crystal, system, theory, remark, core-level Zr 3d5/2 binding-energy shift (relative to the substrate's own line) [eV], initial-state part of the Zr 3d5/2 shift (relative to the substrate's own line) [eV], final-state (screening) part of the Zr 3d5/2 shift (relative to the substrate's own line) [eV]
OH-terminated m-ZrO₂(1̄11) (4.5 bridging OH nm⁻²), "surface Zr atom (bonded to 6 O, and to O of the adsorbate; 1.5 Å below the adsorbate-free surface's top heavy atom; one of 2 alike) beside reacted hexafluoroacetylacetone (enol) (split into C5HF6O2 (on Zr) and H (on O)), adsorbed at an areal density of 0.75/nm²", r2SCAN ΔSCF on r2SCAN+rVV10 geometries, "its lab check passed, but had no case like this; other products may be lower; less sure for a transition metal in a compound", 0.09, 0.04, 0.05